{"compound": "manganese nitride (Mn2N)", "space_group": "Pnnm, no. 58", "method": "PBEsol+DMFT", "largest lasting moment of a d shell in the paramagnet [μB]": 2.647, "largest instantaneous moment of a d shell [μB]": 3.115}
{"compound": "Ag2Rh3Zn", "space_group": "P4/mmm", "system": "on the lattice of Ag2Cu3Zn", "method": "PBEsol+DMFT", "largest lasting moment of a d shell in the paramagnet [μB]": 0.319, "largest instantaneous moment of a d shell [μB]": 1.237, "mass enhancement of the quasiparticles": 1.333}
{"compound": "L10 VPt", "system": "+3% biaxial strain in the (100) plane", "method": "PBEsol+DMFT", "largest lasting moment of a d shell in the paramagnet [μB]": 0.442, "largest instantaneous moment of a d shell [μB]": 1.984, "mass enhancement of the quasiparticles": 1.459}
{"compound": "intermetallic Pt3Pd2", "space_group": "P-3m1, no. 164", "method": "PBEsol+DMFT", "largest lasting moment of a d shell in the paramagnet [μB]": 0.103, "largest instantaneous moment of a d shell [μB]": 0.741, "mass enhancement of the quasiparticles": 1.074}